First-principles data

ωB97M-V/C-PCM//B3LYP-D4 with no outer waters run on reaction [MoO2(OH)2(H2O)] + C2H2O4 ⇌ [MoO2(C2O4)(H2O)2] + H2O in aqueous solution, ligand, in any protonation state: oxalate (remark: not checked against measurements, and ωB97M-V/SMD's mean absolute error on binding constants is 8.1 log units) finished: base-10 logarithm of the equilibrium constant at 25 °C = 0.1
ωB97M-V//ωB97X-D3(BJ) run on gas-phase dissociative electron attachment e⁻ + Mo(NtBu)2Cl → Mo(NtBu)Cl⁻ + NtBu (remark: not checked against measurements; far from the other functionals) finished: thermodynamic energy threshold E_thr at 0 K = 2.93 eV
r2SCAN+rVV10//rev-vdW-DF2 run on reaction Al(CH3)2(Cp)* → Al(CH3)2* + (Cp)* on Al-terminated RuAl(100) (remark: the same calculation in rev-vdW-DF2 missed its lab check) finished: intrinsic activation energy of the surface step, from the adsorbed reactant = 0.16 eV, transition-state energy referenced to the vapour-phase reactant = -1.43 eV
r2SCAN+rVV10 run on wurtzite Al0.67Sc0.33N carrying Be on the cation sublattice at 2.08% site occupancy and O on the anion sublattice at 2.08% site occupancy, fully relaxed Al31Sc16BeN47O supercell, one special quasi-random structure (remark: this method missed its lab check) finished: ε∞,⊥ = 4.93, ε∞ (E ∥ c) = 5.18